Calculated properties

Task: estimate the r2SCAN result for H at the Mo/SiO2 coincidence phase boundary, (110) plane of Mo against the O-terminated (0001) plane of α-quartz SiO2 (1 solute per 1.19 nm², 17:6 surface unit cell match, twist angle 4.7°, SiO2 strain -0.9% and -4.3%) (remark: not checked against measurements; an idealized interface, with no sites tried inside the SiO2; the partner has distorted; the conductor would break within itself first; the fracture surfaces are metastable; the bare oxygen-rich face may have a lower form).
Answer: fracture-surface segregation energy of an interstitial solute relative to bulk Mo, solute on the Mo side (negative if bound) -1.53 eV